Calculations on the reaction MoCl5 → MoCl4* + Cl* at a full inhibitor layer of imidazole (bound by imidazole → C3H3N2* + ½ H2; 3.9 per nm²) on pristine (100) surface of TiN (1.78 nm² cell, gas at 10 Pa) with transition-state theory on rev-vdW-DF2//r2SCAN+rVV10 (remark: not checked against measurements; from a constrained structure, not a true saddle; other bonds change too; the product can fall back, so it assumes a further step that takes 1 s; with estimated vibrations) yield a log10 of the net rate per site in s⁻¹, ignoring competing reactions (250 °C) of 1.9, a log10 of the net rate per site in s⁻¹, ignoring competing reactions (400 °C) of -1.9 and a log10 of the net rate per site in s⁻¹, ignoring competing reactions (550 °C) of -4.2.
With transition-state theory on r2SCAN+rVV10, we obtain for the reaction HfCp(NMe2)3 → Hf(C5H5)(NMe2)2* + NMe2* (HfCp(NMe2)3 = (cyclopentadienyl)tris(dimethylamido)hafnium) on bare amorphous HfO2 (1.19 nm² cell, gas at 10 Pa) (remark: this method missed its lab check on sticking probabilities; crowded by its periodic images; one patch of a glass that a learned potential made) a log10 of the net rate per site in s⁻¹, ignoring competing reactions (150 °C) of 4.1, a log10 of the net rate per site in s⁻¹, ignoring competing reactions (250 °C) of 4.1, a log10 of the net rate per site in s⁻¹, ignoring competing reactions (350 °C) of 4.0 and a log10 of the net rate per site in s⁻¹, ignoring competing reactions (450 °C) of 4.0.